DFT results

r2SCAN meta-GGA gives Si substituting for Ru at the Σ3 (112)[1-10] symmetric tilt grain boundary in CsCl-type RuAl (1.15 solute atoms per nm²) a closest Si-Ru approach of 2.42 angstrom, a closest Si-Al approach of 2.61 angstrom, a QTAIM (Bader) atomic charge of the Si solute of -0.53 e and a grain boundary expansion relative to the clean boundary, measured along the boundary normal of -0.01 angstrom.